Calculated properties

| formula | case | method | remark | forward barrier height [eV] |
|---|---|---|---|---|
| Ge-centred dangling bond with O₂Ge back-bonds near the interface of GeO2 on Ge(001), model #2 | 1.1 Å into the amorphous GeO2 from interface 1, total charge 0, reaction: Ge• + H2 → Ge-H + H | RPBE | one path at one site in one model; not checked against measurements | 1.56 |